Computed values

Q: What does DFT-PBEsol give for ordered In$_{0.8}$Al$_{0.2}$As (No. 160)?
A: The formation energy is -0.2 eV per atom.

Task: estimate the PET-OMat-S (machine-learned potential) result for CrVBi$_2$ (No. 164).
Answer: formation energy 0.4 eV per atom

Task: estimate the PET-MAD-S 1.6 (machine-learned potential) result for CsSnBr$_2$I (No. 38).
Answer: formation energy -1.4 eV per atom

Task: estimate the PET-OMAD-S (machine-learned potential) result for InGa$_3$Al$_2$P$_6$ (No. 8).
Answer: formation energy -0.4 eV per atom

Q: What does rVV10 give for ScInP$_2$ (No. 123)?
A: The formation energy is -0.6 eV per atom.

Q: What does PET-OMAD-S (machine-learned potential) give for ordered Hf$_{0.5}$Zr$_{0.5}$N (No. 123)?
A: The formation energy is -2.0 eV per atom.

Q: What does PET-OMAD-S (machine-learned potential) give for W2PtSi3 (Cm)?
A: The formation energy is -0.2 eV per atom.

Q: What does DFT-PBEsol give for ordered Hf$_{0.75}$Zr$_{0.25}$O$_2$ (No. 111)?
A: The formation energy is -3.5 eV per atom.

Q: What does DFT (r2SCAN) give for Ru3Pt (Pmm2)?
A: The formation energy is 0.1 eV per atom.

Task: estimate the SevenNet-l3i5 (machine-learned potential) result for ordered Mg$_{0.5}$Zn$_{0.5}$SnO$_2$ (No. 156).
Answer: formation energy -1.4 eV per atom

Q: What does DFT-PBE give for TiTaNbN3 (P3m1) (remark: doubtful: it includes the strain energy of another functional's geometry)?
A: The formation energy is -1.2 eV per atom.

Q: What does SevenNet-l3i5 (machine-learned potential) give for SnTiN$_2$ (No. 166)?
A: The formation energy is -0.5 eV per atom.